Simulation summary

| formula | symmetry | case | functional | remark | result |
|---|---|---|---|---|---|
| TiGeSi | #43 | (100) surface plane, 7.3 Å film | PBEsol | - | average DOS within approximately ±0.2 eV of the Fermi level 0.791 states/eV per atom |
| fcc NiH | - | (110) surface plane, 21.1 Å film | PW91 | doubtful | average DOS within approximately ±0.2 eV of the Fermi level 0.482 states/eV per atom |
| PbBi | P4/mmm | (110) surface, 10.0 Å film | PBE | doubtful | average DOS within approximately ±0.2 eV of the Fermi level 0.645 states/eV per atom |
| CaZn2Ge2 | P4/nmm | (100) surface, 8.5 Å film | PBE+D3(BJ) | - | average DOS within approximately ±0.2 eV of the Fermi level 0.304 states/eV per atom |
| WMoSi4 | - | thin (010)-oriented layer, about 8 Å thick ({001} on the underlying tetragonal axes), with As for the outermost Si | LDA (VWN) | doubtful | average DOS within approximately ±0.2 eV of the Fermi level 0.759 states/eV per atom |
| PtCuAl3 | P3m1 | (11-20) surface, 4.2 Å film | PBEsol | - | average DOS within approximately ±0.2 eV of the Fermi level 0.383 states/eV per atom |
| IrAsI | #156 | 2D sheet, 2 layers | PBE+D3(BJ) | - | average DOS within approximately ±0.2 eV of the Fermi level 0.631 states/eV per atom |
| η-AuSn4 | Ccce | (010) surface, 11.8 Å film | vdW-DF | doubtful | average DOS within approximately ±0.2 eV of the Fermi level 0.624 states/eV per atom |
| MgCuAl2 | #63 | (001) surface plane, 7.1 Å film | PBE | - | average DOS within approximately ±0.2 eV of the Fermi level 0.374 states/eV per atom |
| W2GeSi3 | Amm2 | (010) surface, 9.1 Å film | PBEsol | doubtful | average DOS within approximately ±0.2 eV of the Fermi level 0.489 states/eV per atom |
| SiPb | P63mc | - | LDA | doubtful | average DOS within approximately ±0.2 eV of the Fermi level 0.097 states/eV per atom |
| NbRu2Al | P4/mmm | - | MS2 | - | average DOS within approximately ±0.2 eV of the Fermi level 0.278 states/eV per atom; average Fermi velocity 4.768 10⁵ m/s |
| RuB2-type OsB2 | - | (100) surface plane, 8.6 Å film | PBE | - | average DOS within approximately ±0.2 eV of the Fermi level 0.249 states/eV per atom |
| TaSe2 | #194 | 2D sheet, 2 layers | r2SCAN | - | average DOS within approximately ±0.2 eV of the Fermi level 0.772 states/eV per atom |
| CuNi | #123 | (110) surface plane, 3.5 Å film | PBE | - | average DOS within approximately ±0.2 eV of the Fermi level 1.210 states/eV per atom; spin polarization ratio near the Fermi energy -71.54 %; maximum site-projected spin moment 0.751 μ_B |
| CaZrAl2Pb2 | #107 | (100) surface plane, 4.3 Å film | PBEsol | doubtful | average DOS within approximately ±0.2 eV of the Fermi level 0.705 states/eV per atom |
| MnP-type PtSi | - | (100) surface plane, 11.2 Å film | LDA | doubtful: the k-mesh, or the interpolation on it, may be too coarse | average DOS within approximately ±0.2 eV of the Fermi level 0.283 states/eV per atom |
| Ag2F | #164 | (11-20) surface plane, 5.8 Å film | PBE+D4 | - | average DOS within approximately ±0.2 eV of the Fermi level 0.164 states/eV per atom |
| LaNi2SiGe | I4mm | (110) surface, 8.2 Å film | PBEsol | - | average DOS within approximately ±0.2 eV of the Fermi level 0.678 states/eV per atom |
| Zr2Au | #139 | (100) surface plane, 9.9 Å film | LDA | - | average DOS within approximately ±0.2 eV of the Fermi level 1.020 states/eV per atom |
| PdAuSn8 | #21 | - | RPBE | doubtful | average DOS within approximately ±0.2 eV of the Fermi level 0.437 states/eV per atom |
| CaF2-type CoSi2 | - | (111) surface plane, 15.3 Å film | PBEsol | - | average DOS within approximately ±0.2 eV of the Fermi level 0.467 states/eV per atom |
| ZrNiSi2 | Pmn21 | (010) surface, 17.2 Å film | PBEsol | - | average DOS within approximately ±0.2 eV of the Fermi level 0.445 states/eV per atom |
| Sn | - | (001) film, about 9 Å thick, with Si for the outermost Sn | WC | - | average DOS within approximately ±0.2 eV of the Fermi level 0.476 states/eV per atom |